Computed values

ordered Ga<sub>1.5</sub>Al<sub>0.5</sub>Se<sub>0.5</sub>Te<sub>2.5</sub>(010) slab in Cm, 8.3 Å thick film
functional: DFT-r2SCAN
surface energy γ: 0.29 J m-2

LuLiSTe(11-20) slab in P3m1, 8.2 Å thick film
functional: DFT-PBEsol
surface energy γ: 0.59 J m-2

In<sub>2</sub>Mg<sub>4</sub>N(110) slab in I4<sub>1</sub>/amd, 7.7 Å thick film
functional: DFT-HSE06
remark: doubtful: it includes the strain energy of another functional's geometry
surface energy γ: 1.00 J m-2

YGe<sub>3</sub>(100) slab in Cmcm, 8.0 Å thick film
functional: PET-OMat-S (machine-learned potential)
surface energy γ: 1.00 J m-2

FeNi6 in R-3, (10-11) surface, 4.1 Å film
functional: r²SCAN+SOC
surface energy γ: 2.55 J m-2

ZnIr<sub>3</sub>Sc<sub>2</sub>(11-20) slab in P-3m1, 13.3 Å thick film
functional: DFT-HSE06
remark: doubtful: it includes the strain energy of another functional's geometry
surface energy γ: 2.17 J m-2

In2Al3N5 in C2, (100) surface, 14.6 Å film
functional: PET-OMat-S (machine-learned potential)
surface energy γ: 2.42 J m-2

La4PdAg3 in P4/mmm, (110) surface, 13.2 Å film
functional: AM05
remark: doubtful: it includes the strain energy of another functional's geometry
surface energy γ: 0.92 J m-2

Tl2RuCl2Br4 in C2/m, (110) surface, 22.6 Å film
functional: DFT-r2SCAN
surface energy γ: 0.08 J m-2

V3Mo in Cmcm, (001) surface, 4.3 Å film
functional: r²SCAN+D3(BJ)
surface energy γ: 3.29 J m-2

Hf3ZrPd2 in P4mm, (110) surface, 4.6 Å film
functional: SCAN+rVV10
remark: doubtful: it includes the strain energy of another functional's geometry
surface energy γ: 2.03 J m-2

CoNi3Cu2 in P4mm, (110) surface, 5.2 Å film
functional: DFT-HSE06
remark: doubtful: it includes the strain energy of another functional's geometry
surface energy γ: 1.29 J m-2

ordered Hf<sub>0.5</sub>Ti<sub>0.5</sub>N(10-10) slab in P-3m1, 8.9 Å thick film
functional: DFT (LDA)
remark: doubtful: it includes the strain energy of another functional's geometry
surface energy γ: 3.18 J m-2

CdAs<sub>2</sub>(001) slab in P4<sub>1</sub>2<sub>1</sub>2, 10.3 Å thick film
functional: PET-OMAD-S (machine-learned potential)
surface energy γ: 0.32 J m-2

Pt<sub>3</sub>Ru<sub>4</sub>(110) slab in I4/mmm, 3.8 Å thick film
functional: DFT-PBEsol
surface energy γ: 2.90 J m-2

Al<sub>2</sub>CuCo(110) slab in Fm-3m, 8.2 Å thick film
functional: r²SCAN+rVV10
surface energy γ: 1.80 J m-2

Bi<sub>3</sub>AgO<sub>4</sub>Br<sub>2</sub>(110) slab in Amm2, 5.9 Å thick film
functional: SevenNet-0 (machine-learned potential)
surface energy γ: 0.40 J m-2

Ta3Al2C in P4132, (001) surface, 8.8 Å film
functional: r²SCAN+SOC
surface energy γ: 3.01 J m-2

Ag<sub>2</sub>Pt(10-11) slab in P-3m1, 6.9 Å thick film
functional: EAM (force field)
surface energy γ: 1.50 J m-2

Ir8Rh in I4/mmm, (100) surface, 16.2 Å film
functional: DFT-HSE06
remark: doubtful: it includes the strain energy of another functional's geometry
surface energy γ: 3.43 J m-2

CuAgF<sub>3</sub>(100) slab in Pnma, 5.5 Å thick film
functional: WC
remark: doubtful: it includes the strain energy of another functional's geometry
surface energy γ: 0.42 J m-2

LuCuO2 in R-3m, (11-20) surface, 5.1 Å film
functional: DFT-HSE06
surface energy γ: 1.20 J m-2

SrCuSF in P4/nmm, (100) surface, 9.7 Å film
functional: DFT-PBEsol
surface energy γ: 0.66 J m-2

NiRh<sub>3</sub>B<sub>2</sub>(100) slab in C2/m, 5.5 Å thick film
functional: PET-OMat-S (machine-learned potential)
surface energy γ: 1.95 J m-2

Zn<sub>2</sub>HgS<sub>2</sub>Se(11-20) slab in P3m1, 6.0 Å thick film
functional: DFT (LDA)
remark: doubtful: it includes the strain energy of another functional's geometry
surface energy γ: 0.56 J m-2

YKTe<sub>2</sub>(10-10) slab in R-3m, 5.1 Å thick film
functional: MACE-MPA-0 (machine-learned potential)
surface energy γ: 0.55 J m-2

ordered FrBr<sub>0.4</sub>I<sub>0.6</sub>(110) slab in C2/m, 10.1 Å thick film
functional: PET-MAD-S 1.6+D3(BJ) (machine-learned potential)
surface energy γ: 0.21 J m-2

AuCuCs<sub>2</sub>Cl<sub>6</sub>(100) slab in I4/mmm, 3.6 Å thick film
functional: optB88-vdW
remark: doubtful: it includes the strain energy of another functional's geometry
surface energy γ: 0.26 J m-2

Ga<sub>2</sub>Ca<sub>3</sub>Ge<sub>4</sub>(010) slab in C2/m, 8.2 Å thick film
functional: HISS
remark: doubtful: it includes the strain energy of another functional's geometry
surface energy γ: 0.89 J m-2

ZrNbNO3 in P21, (100) surface, 14.9 Å film
functional: DFT-HSE06
surface energy γ: 1.25 J m-2

AlZn<sub>2</sub>La<sub>3</sub>(110) slab in P4/mmm, 10.4 Å thick film
functional: optB88-vdW
remark: doubtful: it includes the strain energy of another functional's geometry
surface energy γ: 0.90 J m-2

Mg2PdSn2 in I41/amd, (001) surface, 19.6 Å film
functional: vdW-DF2
remark: doubtful: it includes the strain energy of another functional's geometry
surface energy γ: 0.25 J m-2